DFT results

| Compound | Space group | System | Theory | Resistivity's change with a tenth of the assumed scattering rate [%] | Paramagnet's power factor at 600 K by DMFT [μW/(cm K²)] | Paramagnet's electronic thermal conductivity at 600 K by DMFT [W/(m K)] |
|---|---|---|---|---|---|---|
| MnGd2N2 | I4/mmm, tetragonal | double counting: following, bands: r2scan, kelvin: 600 | r2SCAN+DMFT at 600 K | 38 | 1.8 | 8.7 |